First-principles data

ordered Ge1.5SnSi0.5N4 (space group #6); PBEsol; m_e*: 0.23 m_e
ordered W0.5Mo0.5Te0.75S0.25Se (space group #6); optB88-vdW (remark: doubtful); m_e*: 0.60 m_e
epsilon-InSe (space group P-6m2), sheet, 3 layers; r2SCAN+rVV10; m_e*: 0.16 m_e
CaPbS2 (space group #166); rSCAN; m_e*: 0.30 m_e
ordered Al0.5Ga0.5I3O9 (space group #143); r2SCAN+D3(BJ)-ATM; m_e*: 0.80 m_e
rock-salt barium monosulfide; WC; m_e*: 0.43 m_e
ordered Sn0.5Si0.25Ge0.25O2 (space group #1); PBE; m_e*: 0.57 m_e
ordered AlTa0.5Nb0.5O4 (space group #65); PBEsol; m_e*: 0.85 m_e